First-principles data

[r2SCAN] MgCu3Ba2F14 (P-1, No. 2): number of 5p electrons per barium atom in filled states = 6.0, occupied Ba 5p band centre relative to the VBM = -10.28 eV, number of 3d electrons per copper atom in filled states = 8.8, occupied Cu 3d band centre relative to the VBM = -3.71 eV, number of 2p electrons per fluorine atom in filled states = 5.7, occupied F 2p band centre relative to the VBM = -3.56 eV
[r2SCAN+rVV10] MnZn4Se5 (I-4, No. 82): nearest-neighbour Zn–Se distance = 2.44 Å, nearest-neighbour Mn–Se distance = 2.52 Å
[r2SCAN] LuNiGe3 (Cmmm): volume per atom = 17.3 A^3/atom
[r2SCAN] AlTiIr2 (P4/mmm, No. 123): enthalpy of formation = -1.02 eV/atom
[r2SCAN] Rh9La3GeB2 (P-3m1, No. 164): single-crystal elastic constant C11 = 206 GPa, single-crystal elastic constant C12 = 129 GPa, single-crystal elastic constant C13 = 148 GPa, single-crystal elastic constant C33 = 179 GPa, single-crystal elastic constant C44 = 71.6 GPa, single-crystal elastic constant C14 = -41.0 GPa
[r2SCAN+U shifted to the HSE06 gap] NiF3 (C2, No. 5): calculated absorption onset energy minus bandgap = 0.00 eV, photon energy hν at the 10 per micron onset of direct absorption = 2.45 eV, direct-transition absorption coefficient α(589 nm) = 0.00 per μm, theoretical maximum power conversion efficiency of a 0.5 μm thick solar cell from direct absorption = 20.4 %
[r2SCAN] Pt2Mg3Sc3 (P-62m, No. 189): nearest-neighbour Sc–Pt distance = 2.79 Å, nearest-neighbour Mg–Pt distance = 2.95 Å
[r2SCAN+rVV10] UPb2Li2S6 (C2/m, No. 12): main component Vzz of the EFG tensor at U = 8.23 ×10²¹ V/m², EFG asymmetry parameter η at the U site = 0.21
[r2SCAN] CrMg3H7 (Cmcm, No. 63): μ0M = 0.12 T, spin polarisation at the Fermi level = -100 %
[r2SCAN+U] FeCaO3 (Imma, No. 74): Re εr at 633 nm wavelength = 3.8, imaginary part of the dielectric function at 633 nm = 4.5
[r2SCAN] Ga3Ni4Ba2Ge (P-4m2, No. 115): average Bader volume of Ba = 26.0 Å³, average Bader volume of Ni = 17.7 Å³, average Bader volume of Ga = 19.2 Å³, average Bader volume of Ge = 19.4 Å³
[r2SCAN+rVV10] C32H26O6 (P-1, No. 2): conduction-band effective mass = 3.20 m_e
[r2SCAN] NiTaHf2 (P4/mmm, No. 123): enthalpy of formation = -0.16 eV/atom
[r2SCAN+rVV10] Ba2Si2Te5 (Pna21, No. 33): calculated smallest valence-to-conduction band separation at the same k-point = 1.62 eV, calculated band gap with SOC = 1.53 eV
[r2SCAN] PtNi8La2Ca (R-3m, No. 166): local magnetic moment on Ca = -0.04 μB, local magnetic moment on La = -0.07 μB
[r2SCAN shifted to the HSE06 gap] InRhZrMg (F-43m, No. 216): refractive index n (λ → ∞) = 4.51, ion-clamped dielectric constant = 20.3, n at 589 nm = 5.84, photon energy hν at the 1 per micron onset of direct absorption = 1.57 eV, calculated absorption onset energy minus bandgap = 0.85 eV, photon energy hν at the 10 per micron onset of direct absorption = 1.63 eV
[r2SCAN] Cs2PoF6 (P-3m1, No. 164): E above hull = 0.0 meV per atom, energy of cohesion = 3.71 eV/atom, density = 5.26 g/cm³, formation energy with SOC = -2.638 eV/atom
[r2SCAN] Ru2Mg3 (P4132, No. 213): absorption cross section per unit volume of a small sphere in water from 400 to 700 nm = 11 μm²/μm³, absorption cross section per unit volume of a small sphere in water from 700 to 1350 nm = 3.9 μm²/μm³
[r2SCAN+rVV10] UOBr4 (I4/m): nearest-neighbour U–O distance = 2.04 Å, nearest-neighbour U–Br distance = 2.63 Å
[r2SCAN] PdLaSi3 (I4mm, No. 107): ε2^inter(3 eV) = 19, ε2^inter(5 eV) = 7.9
[r2SCAN] UB2 (P6/mmm): partial DOS of U 6d states at EF per eV and U atom = 0.25, partial DOS of U 5f states at EF per eV and U atom = 1.52, partial DOS of B 2p states at EF per eV and B atom = 0.067
[r2SCAN] MgNiZn4 (Pmma): magnitude of the Ni quadrupole coupling constant = 3.29 MHz, highest Ni NQR frequency = 1.87 MHz
[r2SCAN] Sn4RhSc (I4/mcm, No. 140): absorption cross section per unit volume of a small sphere in water from 400 to 700 nm = 14 μm²/μm³, absorption cross section per unit volume of a small sphere in water from 700 to 1350 nm = 5.5 μm²/μm³
[r2SCAN+U] CoCr3(PO4)4 (Pm): single-crystal elastic constant C46 = 1.5 GPa